Computed values

When CrAs (P6₃/mmc, hexagonal) is calculated with optB88-vdW, the magnetic moment is 1.21 μB per atom. Measurements on CrAs (zincblende, F-43m) find a saturation moment per atom of 1.5 μB (film, 300 K, epitaxial on GaAs(001), field in plane, SQUID magnetometry). When CrVO₄ (Cmmm, orthorhombic) (input structure: Cmmm, No. 65) is calculated with DFT (LDA), the magnetic moment is 0.50 μB per atom.